Computed values

CuPdO₂ (space group I4₁22) / a test of r²SCAN+U's magnetic order (no splitting calculated) (remark: not an altermagnet) / HSE06 mean altermagnetic band splitting: 0.000 eV
RaSnWO6 (space group Pc), no spin / DFT (r2SCAN) / V/N: 16 Å^3/atom
Ga₂AlB₃ (space group P-1), spin polarization neglected / DFT (r2SCAN) / E_form: 0.1 eV per atom
MoGa2Si (space group P1) / DFT (r2SCAN) / V/N: 15 Å^3/atom
NiAuTe (space group Cm) / r²SCAN+rVV10 / density: 11.84 g/cc / energy above the convex hull of competing phases: 48 meV/atom / E_coh: 3.83 eV per atom / density of states at the Fermi level: 0.49 per eV per atom
MgCo₂Be₈Si (space group P3m1) / DFT (r2SCAN) / E_form: -0.2 eV per atom
Zr₅CSb₃(21-30) slab (space group P6₃/mcm) / DFT (r2SCAN) / surface energy per unit area: 1.2 J/m2
SrY₂ZnO₅ (space group P6₃/mmc) / DFT (r2SCAN) / V/N: 16 Å^3/atom
chromium monoboride (space group Cmcm) / DFT (r2SCAN) / shear modulus G: 240 GPa / tensile modulus: 562 GPa
CsTiF₃ (space group P-6m2) / DFT (r2SCAN) / density: 4.41 g/cc / energy above the convex hull of competing phases: 144 meV/atom / E_coh: 4.68 eV per atom
Ga6B (space group R-3m) / DFT (r2SCAN) / E_form: 0.2 eV per atom
Au₇Sn₂C (space group C2/m) / DFT (r2SCAN) / V/N: 20 Å^3/atom
Fe₂Rh₃Si (space group P-3m1) / DFT (r2SCAN) / shear modulus G: 58 GPa / tensile modulus: 160 GPa
Zn9Ti3V4N16 (space group P-4) / DFT (r2SCAN) / shear modulus G: 64 GPa / tensile modulus: 171 GPa
Ca₂Ti (space group P2/c), double counting: fixed, bands: r2scan, kelvin: 600 / r²SCAN+DMFT at 600 K with a fixed double counting, paramagnetic / band gap of the paramagnetic state from DMFT: 0.0 eV / max. long-lived local moment mz (DMFT, PM phase): 1.28 Bohr magnetons / maximum root-mean-square z component of the instantaneous local moment in DMFT: 2.05 Bohr magnetons
Ti₃MnFe₄Co₄AlSi₃ (space group Fm-3m) / DFT (r2SCAN) / maximum local moment m_max: 2.81 Bohr magnetons / saturation magnetization: 0.38 T / absolute DOS spin polarization at EF: 100 % / energy of the lowest non-ferromagnetic order relative to the ferromagnetic state: 33 meV per magnetic atom
Fe₆AlSi (space group P4/mmm) / DFT (r2SCAN) / V/N: 12 Å^3/atom
Mn(SCN)2 (space group C2/m) / r²SCAN+rVV10 / E_form: -0.1 eV per atom
Cu₅Al₃F₂₄ (space group C2/m) / r²SCAN+U / density: 2.99 g/cc / energy above the convex hull of competing phases: 32 meV/atom
Ti₂Ni₃As₄ (space group Pm) / r²SCAN+rVV10 / E_form: -0.6 eV per atom
GeS2 (space group Pmc21) / r²SCAN+rVV10 / density: 3.29 g/cc / E_coh: 3.77 eV per atom [measured: GeS2 (orthorhombic, Fdd2): density = 2.94 g/cm³ (single crystal); GeS2 (phase not stated): cohesive energy = 3.63 eV per atom (heats of formation)]
AlPO4 (space group C2/m) / DFT (r2SCAN) / net spin moment: 0.0 μ_B/atom
YCoHfN₃ (space group C2/m) / r²SCANh / computed smallest direct gap: 0.68 eV / density: 8.88 g/cc
Y₇B₃ (space group P2₁/m) / DFT (r2SCAN) / density: 4.44 g/cc / energy above the convex hull of competing phases: 23 meV/atom / E_coh: 5.00 eV per atom / density of states at the Fermi level: 0.63 per eV per atom